Simulation summary

BiSeZr (Immm, orthorhombic) by DFT-PBEsol -> formation energy -0.80 eV/atom
CaAgSiGe2 (I4mm) by DFT-PBEsol -> formation energy -0.27 eV/atom
monoclinic SrPbCdO2ICl (Cm, no. 8) by MS-B86bl -> formation energy -1.46 eV/atom
Al$_4$As$_4$HgS (R3m, rhombohedral) by DFT-PBEsol -> formation energy -0.42 eV/atom
SSe$_2$TeZn$_4$ (R3m, rhombohedral) by DFT-HSE06 (remark: doubtful: it includes the strain energy of another functional's geometry) -> formation energy -0.47 eV/atom
Cd$_4$OS$_3$ (P$\bar{4}$3m, cubic) by DFT-PBEsol -> formation energy -0.68 eV/atom
ZrNi2As2 (P-3m1) by DFT-PBEsol -> formation energy -0.67 eV/atom
MgSrZn$_4$ (P6/mmm, hexagonal) by DFT-HSE06 -> formation energy -0.20 eV/atom
Ge7SSe5Te (R3m) by DFT (LDA) (remark: doubtful: it includes the strain energy of another functional's geometry) -> formation energy -0.21 eV/atom
KLiO$_2$Tl$_2$ (Cm, monoclinic) by DFT-HSE06 -> formation energy -0.97 eV/atom
C$_2$P$_2$TiV$_3$ (P3m1, trigonal) by DFT-HSE06 -> formation energy -0.94 eV/atom
Au$_2$ScZn (P4/mmm, tetragonal) by DFT-r2SCAN -> formation energy -0.60 eV/atom
AsC$_2$InTi$_4$ (P$\bar{6}$m2, hexagonal) by DFT-PBEsol -> formation energy -0.87 eV/atom
GaHfScZn (P4mm, tetragonal) by DFT-r2SCAN -> formation energy -0.44 eV/atom
Li$_2$NaSb (R3m, rhombohedral) by SG4 -> formation energy -0.46 eV/atom
Al$_2$MgSe$_4$ (P$\bar{4}$2m, tetragonal) by r2SCAN+D4 -> formation energy -1.15 eV/atom
ordered Zn$_{0.75}$Cd$_{0.25}$O$_2$ (R$\bar{3}$, rhombohedral) by r2SCAN+rVV10 -> formation energy -0.87 eV/atom
BaCa5Ga2O2 (I4/mmm) by DFT-HSE06 -> formation energy -1.31 eV/atom
AlGa$_3$Sc$_2$Zn$_4$ (C222, orthorhombic) by DFT-r2SCAN -> formation energy -0.33 eV/atom
Al$_2$Co$_2$Ge (P$\bar{3}$m1, trigonal) by DFT-PBEsol -> formation energy -0.45 eV/atom
Cd$_2$S$_2$SnTe (P3m1, trigonal) by r2SCAN+D3(BJ) -> formation energy -0.48 eV/atom
Ca$_2$O$_6$ScTa (P4/mmm, tetragonal) by WC -> formation energy -3.14 eV/atom
Ti2MoCu (P4/mmm) by SCAN -> formation energy -0.19 eV/atom
GeOSr$_3$ (Imma, orthorhombic) by r2SCAN+D3(BJ) -> formation energy -1.65 eV/atom